DFT results

S1 Se4 Te3 Ti4 (Pm) by rVV10 -> mean distance d_avg of the 6 nearest atoms from the Ti site 2.669 Å
ordered Ge0.75Si0.25O2 (C2/m), -0.8% uniaxial strain along [001] by rev-vdW-DF2 -> directional harmonic mean hole mass ⟨1/mh*⟩⁻¹ 1.316 mₑ
Au2 S4 W1 (P-42m), +1.5% uniaxial strain along [110] by GW (G0W0 from PBEsol) -> calculated energy band gap 1.31 eV
Cd1 P1 Se3, two-dimensional crystal by HSE06@PBE -> calculated energy band gap 2.39 eV
Ag3 Ge2 Zn3 (Pmm2), +2.4% biaxial strain in the (001) plane by r2SCAN+D3(BJ)-ATM -> mean density of states in a window of roughly ±0.2 eV centred on EF 0.328 states/eV per atom, strain energy Es 4.127 meV atom⁻¹, average in-plane stress (tensile positive) 1.420 GPa
HfP2S6 (Fdd2) by DFT (PBEsol) -> calculated energy band gap 2.29 eV
Cd1 Hg1 S4 Zn2 (Cm), at 1.5 GPa by DFT (PBE) -> volume per atom 22.7 Å³ per atom
Al1 Fe2 Mo1 (Fm-3m) by revPBE (remark: not the ground state) -> volume per atom 12.7 Å³ per atom